We ran LAK on r2SCAN geometries on a Zn atom (bonded to 4 O; 2.67 Å from the defect) at interstitial H (charge +1; as a hydroxyl; nearest metals In at 2.5 Å, Zn at 2.5 Å, Zn at 2.7 Å, Zn at 2.7 Å and In at 2.7 Å) in InGaZnO₄ (amorphous, quench rate = 270 K/ps) (remark: such values missed their lab check; a learned potential made the glass) and found that its zinc-67 quadrupolar coupling C_Q is 26.2 MHz.
We ran LAK on r2SCAN geometries on a Zn atom (bonded to 4 O; 2.40 Å from the defect) at an O vacancy (charge +2; the missing O was bonded to 1 In, 1 Ga and 2 Zn; nearest metals Zn at 2.4 Å, Zn at 2.4 Å, Ga at 2.6 Å, Zn at 3.3 Å and Ga at 3.4 Å) in amorphous In-Ga-Zn oxide (In:Ga:Zn = 1:1:2) (remark: such values missed their lab check; a learned potential made the glass; includes a lasting rearrangement of the glass) and found that its zinc-67 quadrupolar coupling C_Q is 30.6 MHz.
We ran LAK on r2SCAN geometries on a Zn atom (bonded to 4 O; 3.71 Å from the defect) at an O vacancy (charge +2; the missing O was bonded to 2 Ga and 2 Zn; nearest metals Ga at 2.5 Å, Zn at 2.6 Å, Zn at 3.0 Å, Ga at 3.1 Å and Zn at 3.1 Å) in amorphous Ga-Zn oxide (Ga:Zn = 1:1) (remark: such values missed their lab check; a learned potential made the glass) and found that its zinc-67 quadrupolar coupling C_Q is -16.5 MHz.
We ran HSE06 on r2SCAN geometries on a Zn atom (bonded to 4 O; to 5 O without the defect; 2.64 Å from the defect) at an O vacancy (charge +2; the missing O was bonded to 1 In, 1 Ga and 2 Zn; nearest metals Ga at 2.0 Å, Zn at 2.1 Å, Zn at 2.6 Å, In at 2.7 Å and Zn at 3.2 Å) in amorphous mixed oxide of indium, gallium and zinc in the atomic proportions 1:1:4 (remark: such values missed their lab check; a learned potential made the glass; includes a lasting rearrangement of the glass) and found that its zinc-67 quadrupolar coupling C_Q is -18.3 MHz.